{"compound": "GaCuGe", "space_group": "F-43m, No. 216", "method": "DFT (PBEsol)", "room-temperature resistivity [μΩ cm]": 10}
{"compound": "Nb3VSi2C2", "space_group": "P3m1", "system": "on the lattice of Nb3VGa2C2", "method": "DFT (PBEsol)", "room-temperature resistivity [μΩ cm]": 25}
{"compound": "AlNiCuHf", "space_group": "F-43m, No. 216", "method": "DFT (PBEsol)", "room-temperature resistivity [μΩ cm]": 29}
{"compound": "CuAgSrGe2", "space_group": "I-4m2, No. 119", "method": "DFT (PBEsol)", "room-temperature resistivity [μΩ cm]": 12}
{"compound": "WHfSi", "space_group": "Ima2, No. 46", "method": "DFT (PBEsol)", "room-temperature resistivity [μΩ cm]": 43}
{"compound": "RuIr2", "space_group": "Cmcm", "method": "DFT (PBEsol)", "room-temperature resistivity [μΩ cm]": 10}
{"compound": "Ti2InN", "space_group": "R-3m", "method": "DFT (r2SCAN)", "room-temperature resistivity [μΩ cm]": 42}
{"compound": "Pt2ZrCa", "space_group": "P4/mmm, No. 123", "method": "DFT (PBEsol)", "room-temperature resistivity [μΩ cm]": 19}
{"compound": "YScPd2", "space_group": "Fm-3m", "method": "DFT (r2SCAN)", "room-temperature resistivity [μΩ cm]": 13}
{"compound": "AlAu2Sr", "space_group": "R-3m, No. 166", "system": "in the SrPt2Al lattice", "method": "DFT (PBEsol)", "room-temperature resistivity [μΩ cm]": 12}
{"compound": "In3Te", "space_group": "R-3m, No. 166", "method": "DFT (PBEsol)", "room-temperature resistivity [μΩ cm]": 23}
{"compound": "Al2Ni", "space_group": "P-3m1, No. 164", "method": "DFT (PBEsol)", "room-temperature resistivity [μΩ cm]": 7}